DFT results

We ran r2SCAN+rVV10 on the reaction Ru(dmbd)(CO)2* + H2 → Ru(dmbd)(CO)2(H2) (which leaves the surface) on amorphous TiO2 with 4.1 OH sites per square nanometer on which Ru(dmbd)(CO)3 has released CO to leave adsorbed Ru(dmbd)(CO)2 (A = 1.46 nm² per cell) (remark: one patch of a glass that a learned potential made) and found that its Ru-H distance at the transition state (a bond that the reaction forms) is 2.91 Å, its Ru-O distance at the transition state (a bond that the reaction breaks) is 2.87 Å, its lower bound on the transition state's imaginary frequency is 83 cm-1 and its zero-point correction to the transition-state energy (relative to the separated reactants) is 0.05 eV.

When Si on Ga's site next to Zn on Ga's site in InGaZnO4 (space group P2/m) (Ga and Zn ordered in rows, charge +1, spin 1/2, about C1 symmetry, nucleus: Ga with 5 O at 1.85 to 2.14 Å, 1.94 Å from the atom with the most spin) is calculated with r2SCAN on HSE06 geometries (remark: the isotropic part lacks core polarization; in a test radical the isotropic part was over 25% off the all-electron value), the isotropic ⁶⁹Ga hyperfine coupling a is -62.3 MHz and the axial ⁶⁹Ga hyperfine coupling b (A∥ = a + 2b) is -0.92 MHz.

When the reaction BuSH → SBu* + H* (by S-H scission, opening one of the surface's Si-N bonds; BuSH = butanethiol) on beta-Si3N4 (0001) with 6.0 OH and 6.0 NH groups per nm² (A = 1.50 nm² per cell) is calculated with r2SCAN+rVV10 (remark: the slab has a lower form), the length of the new H-N bond in the product is 1.02 Å and the length of the new S-Si bond in the product is 2.18 Å.

We ran binary-encounter-Bethe (BEB) theory on Hartree-Fock orbitals with an ωB97M-V threshold on gaseous SnMe3(OiPr) (name: isopropoxotrimethyltin) (remark: not checked against measurements) and found that its electron-impact ionization rate coefficient (Maxwellian electrons, kT = 2 eV) is 4.4e-16 m³/s, its electron-impact ionization rate coefficient (Maxwellian electrons, kT = 3 eV) is 3.7e-15 m³/s, its electron-impact ionization rate coefficient (Maxwellian electrons, kT = 5 eV) is 2.6e-14 m³/s and its electron-impact ionization rate coefficient (Maxwellian electrons, kT = 10 eV) is 1.4e-13 m³/s.